| compound | symmetry | system | theory | remark | result |
|---|---|---|---|---|---|
| HfZr | P-6m2 | +3% biaxial strain in the (0001) plane, other dimensions held | SevenNet-l3i5 (machine-learned potential) | without LO-TO splitting | highest zone-center phonon 83 cm-1 |
| Zr2Ru3CoSi2Ge | Amm2 | - | BEEF-vdW | - | calculated band gap 0.00 eV |
| scandium indium sulfide Sc2InS | R-3m | -3% [1-100] uniaxial strain | PBEsol | - | density of states within about 0.2 eV of the Fermi level 0.496 states/eV per atom; mean Fermi velocity 4.053 10⁵ m/s; energy relative to the unstrained cell 5.729 meV/atom; uniaxial stress, positive in tension -3.060 GPa |
| TiRuCu | Cmcm | - | RPA@r2SCAN | doubtful: it includes the strain energy of another functional's geometry | formation energy -0.33 eV/atom |
| Rh-Al compound Rh5Al3 | Cmmm | - | BLYP | - | density of states within about 0.2 eV of the Fermi level 0.612 states/eV per atom |
| VS | P63mc | spins 90° spiral | WC | - | calculated band gap 0.00 eV |
| Fe-Co-Ga compound Fe3Co2Ga3 | R3m | under 3 GPa | PBEsol+DMFT | - | largest lasting moment of a d shell in the paramagnet 2.372 μB; largest instantaneous moment of a d shell 2.639 μB |
| Lu-Pb compound LuPb | I4_1/amd | lattice fixed to that of UPb | LDA | - | calculated band gap 0.00 eV |